Relaxed structures from a DFT study of Be on Al's site at the As core of the perfect 60° dislocation in AlAs (F-43m)

They can include metastable forms and reference structures, such as a clean host or a free molecule. Learned potentials proposed many of the starting structures, and made any amorphous part.

The defect in the dipole's cell (Al287As288Be, net moment 1 μB), relaxed in r2SCAN:
576
Lattice="18.933 -19.7561 -0.9002 22.6942 19.7561 0.4501 0 0 16.0645" pbc="T T T"
As 24.821 -0.434 -0.265
As 23.022 -3.706 -0.013
Al 18.332 -2.873 -0.022
Al 25.33 -2.867 -0.01
As 20.883 -6.991 0.149
Al 23.191 -6.171 0.122
As 16.09 -3.746 0.073
As 20.666 -16.874 0.212
Al 23.039 -16.038 0.207
As 23.204 -13.567 0.232
Al 25.563 -12.773 0.243
As 25.62 -10.279 0.216
Al 20.94 -9.455 0.214
As 27.973 -6.919 0.18
Al 16.263 -6.194 0.22
Al 30.31 -5.992 0.24
As 30.357 -3.425 0.151
Al 16.139 -16.055 0.271
As 16.291 -13.6 0.33
Al 18.594 -12.75 0.265
As 18.634 -10.29 0.265
Al 27.962 -9.44 0.251
Al 14.069 -9.499 0.39
As 14.011 -7.073 0.396
Al 11.555 -3.183 0.376
Al 32.901 -2.762 0.45
As 11.779 -10.305 0.515
Al 9.442 -6.355 0.614
As 9.33 -3.979 0.621
As 40.479 -0.438 0.614
Al 35.973 0.435 0.648
As 7.131 -7.07 0.726
As 33.579 -0.364 0.708
Al 5.201 -2.87 0.84
As 36.524 2.854 0.786
Al 34.489 7.041 0.905
Al 8.158 0.34 1.041
Al 32.189 3.946 0.953
As 32.17 6.344 1.008
As 5.737 -0.433 1.074
Al 1.223 0.445 1.055
As 8.856 2.752 1.123
As 29.926 3.114 1.068
Al 29.84 10.282 1.108
As 11.329 6.027 1.239
Al 27.581 7.081 1.177
As 13.674 9.461 1.244
As 27.539 9.5 1.202
Al 11.35 3.491 1.276
As 25.327 6.186 1.299
Al 13.665 6.942 1.304
As 20.685 9.451 1.33
Al 16.023 10.28 1.311
Al 22.994 10.294 1.299
As 16.09 12.767 1.313
As 23.051 12.751 1.331
Al 25.36 13.611 1.283
As 16.253 2.85 1.434
Al 25.459 3.743 1.359
As 18.414 6.157 1.37
Al 20.724 6.989 1.359
Al 18.452 13.57 1.353
As 18.659 16.035 1.414
As 25.555 16.062 1.365
Al 21.039 16.883 1.418
As 14.398 -0.513 1.544
As 23.217 2.859 1.46
Al 18.565 3.691 1.458
Al 16.655 0.397 1.63
As 21.359 -0.438 1.72
As 28.265 -0.367 1.731
Al 23.622 0.423 1.704
As 19.516 -3.713 2.008
As 26.62 -3.654 2.041
Al 14.894 -2.92 2.045
Al 21.796 -2.878 1.967
Al 30.254 0.919 2.005
As 24.402 -6.977 2.146
Al 28.965 -2.764 2.092
Al 19.554 -16.036 2.228
Al 22.054 -12.742 2.241
As 22.107 -10.272 2.225
Al 24.437 -9.457 2.216
As 17.422 -7.011 2.228
Al 19.704 -6.17 2.15
Al 26.729 -6.136 2.167
As 17.221 -16.904 2.267
As 19.726 -13.575 2.266
As 29.124 -10.319 2.277
Al 17.491 -9.462 2.278
As 31.483 -6.886 2.275
Al 15.193 -12.746 2.352
As 15.207 -10.308 2.384
Al 12.854 -6.275 2.415
Al 33.867 -6.136 2.416
As 12.714 -3.852 2.395
Al 10.626 -9.525 2.539
As 34.035 -3.654 2.465
Al 36.475 -2.867 2.526
As 10.59 -7.121 2.598
As 37.029 -0.442 2.646
Al 39.406 0.421 2.631
Al 8.464 -3.138 2.736
Al 6.057 -6.212 2.755
Al 32.657 0.695 2.755
Al 35.52 3.784 2.813
As 6.139 -3.777 2.86
As 33.227 3.063 2.934
As 35.592 6.21 2.893
As 9.047 -0.751 3.029
Al 31.033 7.109 3.037
As 2.305 -0.411 3.054
Al 4.687 0.438 3.086
As 5.246 2.872 3.112
Al 7.678 3.623 3.135
Al 28.776 3.907 3.104
As 30.995 9.515 3.096
As 7.789 6.118 3.155
As 28.74 6.314 3.168
Al 10.157 6.911 3.23
Al 12.509 10.337 3.234
Al 26.415 10.319 3.226
As 12.669 2.745 3.303
As 14.888 6.139 3.33
Al 24.176 7.013 3.312
As 17.196 9.451 3.326
As 24.128 9.462 3.3
Al 19.528 10.274 3.339
As 26.444 12.755 3.279
Al 21.93 13.582 3.348
As 26.608 2.906 3.37
Al 14.996 3.655 3.405
As 21.892 6.162 3.371
Al 17.22 6.974 3.367
As 19.597 12.741 3.357
As 22.142 16.04 3.414
Al 24.487 16.912 3.386
Al 13.157 0.287 3.477
As 19.768 2.861 3.488
Al 22.049 3.706 3.456
As 17.875 -0.437 3.685
Al 20.149 0.414 3.687
Al 27.046 0.494 3.694
As 24.821 -0.433 3.752
As 23.021 -3.706 4.004
Al 18.317 -2.872 3.988
Al 25.33 -2.866 4.006
Al 23.191 -6.171 4.139
As 16.072 -3.741 4.079
As 20.669 -16.875 4.227
Al 23.043 -16.04 4.223
As 23.206 -13.569 4.247
As 25.622 -10.283 4.232
Al 20.94 -9.455 4.23
As 20.882 -6.99 4.166
As 27.973 -6.919 4.197
Al 16.259 -6.188 4.233
As 30.357 -3.425 4.168
Al 16.138 -16.055 4.287
As 16.291 -13.6 4.346
Al 25.566 -12.778 4.259
Al 18.594 -12.749 4.281
As 18.634 -10.289 4.282
Al 27.962 -9.441 4.269
Al 30.31 -5.992 4.257
As 11.13 -0.637 4.338
Al 14.066 -9.49 4.402
As 14.004 -7.062 4.407
Al 11.611 -3.023 4.433
As 11.776 -10.298 4.528
Al 32.901 -2.762 4.466
Al 9.459 -6.372 4.639
As 40.485 -0.439 4.628
As 7.139 -7.058 4.747
As 33.577 -0.364 4.724
Al 35.972 0.435 4.664
As 9.434 -3.986 4.753
As 36.523 2.855 4.803
Al 5.178 -2.847 4.893
Al 34.488 7.046 4.919
Al 8.229 0.322 5.046
Al 32.189 3.947 4.969
As 32.17 6.346 5.024
As 5.776 -0.435 5.086
Al 1.231 0.443 5.069
As 8.864 2.75 5.141
As 29.926 3.115 5.084
Al 29.845 10.287 5.125
Al 27.583 7.084 5.194
As 27.543 9.505 5.219
Al 11.357 3.47 5.277
As 11.333 6.016 5.252
As 25.329 6.188 5.315
Al 13.664 6.94 5.319
As 13.675 9.46 5.26
As 20.684 9.451 5.347
Al 16.023 10.28 5.327
Al 22.993 10.293 5.316
As 16.091 12.767 5.329
As 23.051 12.751 5.348
Al 25.359 13.609 5.303
As 16.251 2.85 5.449
Al 25.459 3.744 5.376
As 18.413 6.158 5.386
Al 20.724 6.988 5.376
Al 18.454 13.57 5.368
As 18.662 16.034 5.428
As 25.545 16.063 5.385
Al 21.043 16.883 5.432
As 23.217 2.86 5.477
Al 18.561 3.692 5.475
As 14.42 -0.517 5.57
As 21.353 -0.437 5.734
As 28.265 -0.366 5.747
Al 16.663 0.4 5.656
Al 23.618 0.423 5.719
As 19.507 -3.711 6.02
Al 21.79 -2.877 5.98
Al 30.254 0.921 6.022
As 26.62 -3.654 6.057
Al 14.908 -2.916 6.077
Al 28.965 -2.764 6.108
Al 19.555 -16.037 6.242
As 22.108 -10.273 6.24
Al 24.438 -9.458 6.231
As 17.418 -7.008 6.242
As 24.403 -6.978 6.161
Al 19.7 -6.167 6.165
Al 26.729 -6.136 6.183
As 17.223 -16.905 6.281
As 19.727 -13.575 6.281
Al 22.055 -12.742 6.255
As 29.124 -10.324 6.292
Al 17.488 -9.459 6.293
As 31.483 -6.887 6.291
Al 15.192 -12.743 6.366
As 15.204 -10.304 6.396
Al 12.858 -6.269 6.432
Al 33.867 -6.136 6.432
As 12.731 -3.849 6.423
As 34.036 -3.655 6.481
Al 36.477 -2.868 6.541
Al 10.629 -9.529 6.561
As 10.597 -7.126 6.626
Al 39.406 0.42 6.643
As 37.029 -0.443 6.66
Al 6.055 -6.217 6.781
Al 8.445 -3.109 6.819
Al 32.657 0.696 6.772
Al 35.519 3.787 6.829
As 6.133 -3.782 6.886
As 35.59 6.214 6.909
As 33.227 3.064 6.95
As 9.023 -0.733 7.104
As 2.315 -0.411 7.069
Al 4.705 0.432 7.095
As 5.249 2.868 7.127
Al 28.777 3.908 7.12
Al 31.033 7.111 7.053
As 30.996 9.517 7.114
Al 7.681 3.616 7.151
As 7.791 6.113 7.172
As 28.741 6.315 7.184
Al 10.16 6.904 7.242
Al 12.509 10.336 7.25
Al 26.415 10.318 7.243
As 12.664 2.737 7.316
As 14.885 6.135 7.346
Al 24.176 7.013 7.329
As 17.195 9.45 7.342
As 24.128 9.462 7.317
As 26.443 12.754 7.297
As 26.609 2.907 7.386
Al 14.991 3.649 7.42
As 21.892 6.162 7.387
Al 17.217 6.972 7.383
Al 19.527 10.273 7.356
As 19.596 12.74 7.373
Al 21.929 13.581 7.366
As 22.139 16.04 7.432
Al 24.481 16.914 7.409
Al 13.133 0.275 7.481
As 19.767 2.862 7.505
Al 22.048 3.706 7.472
As 17.88 -0.437 7.709
Al 20.151 0.415 7.708
Al 27.046 0.494 7.709
As 24.82 -0.433 7.767
As 23.019 -3.706 8.017
Al 18.322 -2.872 8.009
Al 25.328 -2.866 8.021
As 16.079 -3.742 8.109
As 20.669 -16.875 8.242
Al 23.042 -16.04 8.236
As 25.622 -10.284 8.248
Al 20.939 -9.454 8.245
As 20.881 -6.99 8.18
As 27.973 -6.92 8.213
Al 23.19 -6.171 8.153
As 30.357 -3.426 8.183
Al 16.139 -16.056 8.301
As 23.206 -13.569 8.262
Al 25.566 -12.78 8.274
Al 18.594 -12.749 8.295
As 18.634 -10.288 8.295
Al 27.963 -9.443 8.283
Al 16.261 -6.188 8.252
Al 30.31 -5.993 8.272
As 16.292 -13.601 8.358
Al 14.067 -9.491 8.418
As 14.007 -7.064 8.422
As 11.119 -0.644 8.383
Al 11.613 -3.027 8.458
Al 32.902 -2.762 8.481
As 11.776 -10.297 8.552
As 40.482 -0.439 8.641
Al 9.46 -6.37 8.665
As 33.579 -0.364 8.739
Al 35.973 0.435 8.679
As 7.14 -7.059 8.769
As 9.436 -3.986 8.806
As 36.524 2.854 8.816
Al 5.176 -2.847 8.925
Al 34.488 7.047 8.938
Al 32.189 3.948 8.985
As 32.17 6.347 9.04
As 5.762 -0.432 9.115
Al 8.209 0.327 9.12
Al 1.225 0.444 9.078
As 29.926 3.116 9.1
Al 29.846 10.287 9.144
As 8.859 2.751 9.168
Al 27.583 7.084 9.211
As 27.544 9.505 9.236
Al 11.353 3.463 9.29
As 11.332 6.011 9.269
As 25.329 6.189 9.332
Al 13.662 6.937 9.333
As 13.674 9.458 9.276
Al 16.022 10.279 9.343
Al 22.992 10.293 9.333
As 16.091 12.766 9.345
Al 25.359 13.609 9.323
Al 25.459 3.744 9.392
As 18.412 6.155 9.402
Al 20.722 6.987 9.392
As 20.684 9.45 9.363
As 23.05 12.75 9.365
Al 18.453 13.569 9.385
As 18.661 16.034 9.445
As 25.543 16.063 9.405
Al 21.042 16.883 9.45
As 16.247 2.846 9.465
As 23.217 2.86 9.493
Al 18.558 3.689 9.491
As 14.405 -0.521 9.595
Al 16.653 0.393 9.674
Al 23.621 0.424 9.736
As 21.357 -0.437 9.752
As 28.265 -0.366 9.762
As 19.515 -3.712 10.037
Al 21.795 -2.877 9.997
Al 30.255 0.92 10.036
As 26.62 -3.654 10.071
Al 14.9 -2.917 10.103
Al 28.965 -2.764 10.123
Al 24.437 -9.457 10.245
As 24.402 -6.977 10.176
Al 19.703 -6.169 10.181
Al 26.729 -6.136 10.198
As 17.222 -16.904 10.297
Al 19.554 -16.037 10.257
As 19.726 -13.575 10.296
Al 22.054 -12.742 10.27
As 22.107 -10.273 10.255
As 29.124 -10.324 10.308
Al 17.491 -9.461 10.309
As 17.422 -7.01 10.259
As 31.483 -6.888 10.307
Al 15.194 -12.748 10.38
As 15.208 -10.312 10.407
Al 12.854 -6.277 10.446
Al 33.866 -6.137 10.448
As 12.725 -3.86 10.449
As 34.035 -3.655 10.497
Al 10.626 -9.521 10.583
Al 36.475 -2.867 10.557
As 10.591 -7.118 10.657
As 37.03 -0.442 10.676
Al 39.407 0.42 10.659
Al 6.057 -6.213 10.806
Al 32.658 0.695 10.787
Al 35.52 3.783 10.844
As 6.136 -3.781 10.91
Al 8.461 -3.136 10.901
As 35.592 6.209 10.923
As 33.228 3.063 10.965
As 2.291 -0.411 11.083
Al 4.667 0.441 11.105
As 5.243 2.872 11.143
Al 28.777 3.908 11.137
Al 31.033 7.111 11.07
As 30.996 9.516 11.132
As 9.019 -0.745 11.168
Al 7.677 3.618 11.174
As 7.788 6.115 11.19
As 28.741 6.315 11.201
As 12.659 2.734 11.339
Al 10.158 6.903 11.256
Al 24.176 7.013 11.345
As 24.129 9.462 11.333
Al 12.508 10.335 11.265
Al 26.415 10.319 11.261
As 26.444 12.755 11.316
As 26.609 2.907 11.402
Al 14.989 3.647 11.437
As 14.884 6.133 11.362
As 21.892 6.162 11.403
Al 17.216 6.971 11.398
As 17.194 9.448 11.358
Al 19.526 10.273 11.372
As 19.595 12.739 11.39
Al 21.928 13.581 11.383
As 22.139 16.039 11.45
Al 24.483 16.911 11.432
Al 13.145 0.281 11.522
As 19.767 2.862 11.52
Al 22.048 3.706 11.488
As 17.883 -0.439 11.721
Al 20.154 0.415 11.723
Al 27.047 0.495 11.725
As 24.822 -0.433 11.783
As 23.022 -3.706 12.034
Al 18.328 -2.873 12.024
Al 25.33 -2.866 12.038
As 16.086 -3.743 12.123
As 20.882 -6.991 12.197
As 27.972 -6.919 12.228
Al 23.191 -6.171 12.17
As 30.357 -3.425 12.199
As 20.667 -16.874 12.259
Al 16.139 -16.056 12.318
Al 23.039 -16.038 12.253
As 23.204 -13.568 12.278
Al 25.563 -12.774 12.288
Al 18.594 -12.75 12.312
As 18.634 -10.29 12.312
As 25.62 -10.28 12.263
Al 20.94 -9.455 12.261
Al 27.962 -9.441 12.298
Al 16.263 -6.192 12.268
Al 30.31 -5.992 12.288
As 16.291 -13.6 12.376
Al 14.071 -9.505 12.43
As 14.014 -7.082 12.427
As 11.138 -0.692 12.416
Al 11.564 -3.094 12.485
Al 32.901 -2.762 12.498
As 11.78 -10.307 12.562
Al 9.452 -6.318 12.691
As 40.479 -0.439 12.66
Al 35.974 0.434 12.695
As 7.144 -7.058 12.79
As 33.579 -0.364 12.755
As 36.524 2.854 12.834
As 9.373 -3.95 12.943
Al 5.194 -2.869 12.97
Al 32.189 3.945 13.001
Al 34.489 7.039 12.951
As 5.707 -0.43 13.118
Al 8.126 0.319 13.144
Al 1.222 0.445 13.1
As 29.926 3.113 13.116
As 32.17 6.343 13.056
As 8.847 2.736 13.19
Al 27.583 7.085 13.227
Al 29.846 10.293 13.161
Al 11.338 3.465 13.303
As 11.328 6.012 13.285
As 25.329 6.189 13.348
Al 13.661 6.936 13.348
As 13.673 9.457 13.292
As 27.545 9.505 13.252
Al 22.993 10.293 13.35
Al 25.358 13.61 13.342
Al 25.459 3.744 13.408
As 18.413 6.157 13.418
Al 20.724 6.988 13.408
As 20.684 9.45 13.379
Al 16.021 10.278 13.358
As 23.05 12.75 13.381
As 16.09 12.765 13.361
Al 18.452 13.569 13.401
As 25.551 16.06 13.426
As 16.251 2.848 13.481
As 23.217 2.86 13.508
Al 18.562 3.692 13.506
As 18.659 16.034 13.461
Al 21.038 16.883 13.466
As 14.42 -0.514 13.622
Al 16.671 0.398 13.689
As 21.359 -0.438 13.768
As 28.265 -0.367 13.779
Al 23.622 0.423 13.752
Al 21.797 -2.878 14.014
As 19.516 -3.713 14.054
As 26.62 -3.654 14.088
Al 14.916 -2.917 14.116
Al 28.965 -2.764 14.14
Al 30.255 0.919 14.053
As 24.402 -6.977 14.193
Al 19.704 -6.17 14.198
Al 26.729 -6.136 14.215
As 17.221 -16.904 14.314
Al 19.553 -16.037 14.275
As 19.726 -13.575 14.314
Al 22.054 -12.742 14.288
As 22.107 -10.273 14.272
As 29.124 -10.321 14.324
Al 17.49 -9.463 14.326
Al 24.437 -9.456 14.263
As 17.422 -7.012 14.276
As 31.483 -6.887 14.323
Al 15.193 -12.746 14.399
As 15.206 -10.309 14.429
As 12.762 -3.906 14.432
Al 12.863 -6.319 14.456
Al 33.866 -6.136 14.464
As 34.035 -3.655 14.513
Al 10.627 -9.537 14.591
Al 36.475 -2.867 14.574
As 10.594 -7.141 14.655
As 37.029 -0.442 14.693
Al 39.406 0.42 14.678
Al 6.065 -6.164 14.813
Al 32.658 0.695 14.803
As 6.268 -3.747 14.914
Be 8.409 -3.158 14.863
Al 35.52 3.783 14.861
As 35.592 6.209 14.941
As 33.227 3.063 14.982
As 8.817 -0.899 15.133
As 2.292 -0.412 15.105
Al 4.668 0.444 15.131
Al 31.031 7.106 15.085
As 30.994 9.51 15.146
As 5.241 2.875 15.161
Al 7.672 3.632 15.182
Al 28.776 3.905 15.152
As 7.785 6.124 15.205
As 28.739 6.312 15.216
Al 10.155 6.908 15.271
As 24.133 9.466 15.349
Al 12.508 10.336 15.281
Al 26.42 10.328 15.275
As 26.458 12.765 15.329
As 12.658 2.775 15.363
As 26.608 2.905 15.418
As 14.886 6.141 15.378
As 21.894 6.164 15.419
Al 17.22 6.975 15.415
Al 24.178 7.016 15.36
As 17.195 9.451 15.374
Al 19.527 10.274 15.388
As 19.595 12.74 15.406
Al 21.927 13.581 15.398
Al 24.477 16.909 15.442
Al 13.191 0.362 15.536
As 19.77 2.863 15.536
Al 15.005 3.66 15.456
Al 22.05 3.708 15.504
As 22.134 16.039 15.465
As 17.888 -0.438 15.739
Al 20.158 0.416 15.74
Al 27.047 0.493 15.742
As 11.109 -0.845 15.885
